Computed values

Task: estimate the HSE06 result for C on Al's site next to La on Al's site in α-Al2O3 in R-3c (charge -2, spin 1/2, about C1 symmetry, nucleus: O with 1 C at 1.41 Å, 2 Al at 1.87 to 1.91 Å and 1 La at 2.19 Å, 1.41 Å from the atom with the most spin).
Answer: ¹⁷O A-tensor eigenvalue of smallest magnitude 0.34 MHz, ¹⁷O principal hyperfine coupling constant (middle by magnitude) -1.80 MHz, oxygen-17 hyperfine interaction tensor eigenvalue farthest from zero -30.2 MHz and core-polarisation term of the isotropic ¹⁷O HFCC 5.77 MHz

Task: estimate the HSE06 result for La on Hf's site next to a vacancy of O in HfZrO4 in Pc (polar orthorhombic phase, Hf and Zr in alternate (001) planes, charge 0, spin 1/2, on the O site with 2 Hf and 1 Zr at a mean 2.11 Å, about C1 symmetry, nucleus: O with 2 Hf at 2.08 to 2.33 Å and 2 Zr at 2.17 to 2.23 Å, 2.23 Å from the atom with the most spin).
Answer: ¹⁷O A-tensor eigenvalue of smallest magnitude -9.23 MHz, ¹⁷O principal hyperfine coupling constant (middle by magnitude) -9.44 MHz, oxygen-17 hyperfine interaction tensor eigenvalue farthest from zero -23.9 MHz and core-polarisation term of the isotropic ¹⁷O HFCC 3.09 MHz

Q: What does HSE06 give for a complex of an aluminum-on-zirconium substitution and a chlorine-on-oxygen substitution in monoclinic zirconium oxide in P2₁/c (charge +1, spin 1/2, on the O site with 3 Zr at a mean 2.09 Å, about C1 symmetry, nucleus: O with 3 Zr at 2.17 to 2.24 Å, with the most spin) (remark: this charge is never the stable one)?
A: The ¹⁷O A-tensor eigenvalue of smallest magnitude is 70.1 MHz, the ¹⁷O principal hyperfine coupling constant (middle by magnitude) is 71.2 MHz, the oxygen-17 hyperfine interaction tensor eigenvalue farthest from zero is -294 MHz and the core-polarisation term of the isotropic ¹⁷O HFCC is 104 MHz.

Task: estimate the HSE06 result for a complex of a magnesium-on-hafnium substitution and a silicon-on-hafnium substitution in polar orthorhombic hafnium dioxide in Pca2₁ (charge -3, spin 1/2, about C1 symmetry, nucleus: O with 3 Hf at 2.04 to 2.14 Å, 2.82 Å from the atom with the most spin) (remark: the electron may be partly the host's own).
Answer: ¹⁷O A-tensor eigenvalue of smallest magnitude -19.7 MHz, ¹⁷O principal hyperfine coupling constant (middle by magnitude) -19.8 MHz, oxygen-17 hyperfine interaction tensor eigenvalue farthest from zero -29.5 MHz and core-polarisation term of the isotropic ¹⁷O HFCC 2.03 MHz